DFT results

Pb₂ZnWO₆ (lead zinc tungstate) (No. 87) by WC (remark: doubtful) → mh* (harmonic average over directions) 0.599 m_0
Bi₂Te₃ (bismuth telluride) (No. 164), under biaxial strain of +2% in the (0001) plane by PBEsol+D3(BJ) → mh* (harmonic average over directions) 0.365 m_0; vs experimental value: unstrained Bi2Te3 (R-3m): hole mass 0.21 m_e (300 K)
β-magnesium molybdate (No. 12) by r2SCAN meta-GGA (remark: doubtful) → mh* (harmonic average over directions) 2.362 m_0
CaCdOS (No. 186) by r2SCAN meta-GGA → mh* (harmonic average over directions) 0.569 m_0
CsSn₂Br₅ (No. 140), +3% uniaxial deformation along [110], cell otherwise fixed by DFT (PBEsol) (remark: doubtful) → mh* (harmonic average over directions) 1.766 m_0
cubic ScPb₂TaO₆ (No. 225), under an applied pressure of 6 GPa by r2SCAN meta-GGA → mh* (harmonic average over directions) 0.479 m_0
GeSi₁₃ (No. 8) by DFT (PBEsol) → mh* (harmonic average over directions) 0.210 m_0
CdHg₃PbSe₅ (No. 44) by r2SCAN meta-GGA (remark: doubtful) → mh* (harmonic average over directions) 0.176 m_0
Li₂PbGeSe₄ (No. 121) by mBEEF (remark: doubtful: it relaxed to a cell whose proportions differ from the given one's by over 8%) → mh* (harmonic average over directions) 0.480 m_0
YTiTaO₆ (yttrium titanium tantalate) (No. 102) by DFT (PBEsol) → mh* (harmonic average over directions) 2.576 m_0
K₂LiGaF₆ (No. 225), under an applied pressure of 5 GPa by vdW-DF3-opt2 (remark: doubtful) → mh* (harmonic average over directions) 2.373 m_0
Sn4Hg2S3Te3 (Pm), at 4 GPa by r2SCAN meta-GGA → mh* (harmonic average over directions) 1.253 m_0
Mg2Zn5Se2Te5 (R3m), on the lattice of Mg2Cd5Se2Te5 by r2SCAN meta-GGA → mh* (harmonic average over directions) 0.296 m_0
HfS₂I₂ (No. 2) by rev-vdW-DF2 → mh* (harmonic average over directions) 1.318 m_0
SrCaIn₂Al₂Te₈ (No. 89) by DFT (PBEsol) → mh* (harmonic average over directions) 0.495 m_0, Voigt–Reuss–Hill shear modulus 15.51 GPa, Hill Young's modulus EH 39.02 GPa, c11 41.14 GPa, c12 19.67 GPa
Nb₃TeI₇ (No. 156), +1.6% uniaxial deformation along [112̄0], cell otherwise fixed by r2SCAN+D3(BJ) (remark: doubtful) → mh* (harmonic average over directions) 2.074 m_0
C₁₀H₄Cl₂N₄S₄ (No. 14) by r2SCAN+D3(BJ) (remark: doubtful) → mh* (harmonic average over directions) 2.114 m_0
RbKCu₂C₄ (No. 115), under an applied pressure of 6 GPa by rSCAN → mh* (harmonic average over directions) 2.573 m_0
MgCdSnPbS4 (I-4) by r2SCAN meta-GGA → mh* (harmonic average over directions) 0.765 m_0
C4H10N4Te2 (P-1), at 4 GPa by rVV10 → mh* (harmonic average over directions) 1.189 m_0
Hf₂RuPdP₂ (No. 122) by HLE16 → mh* (harmonic average over directions) 0.329 m_0
CsSnPBr₆ (No. 149) by HSE06 hybrid DFT (remark: doubtful) → mh* (harmonic average over directions) 5.399 m_0
WMoS3Se, sheet, -1% uniaxial strain in its plane, at right angles to a shortest lattice vector by r2SCAN meta-GGA (remark: doubtful) → mh* (harmonic average over directions) 0.489 m_0
C₇H₃F₂P (No. 11) by rVV10 (remark: doubtful) → mh* (harmonic average over directions) 3.919 m_0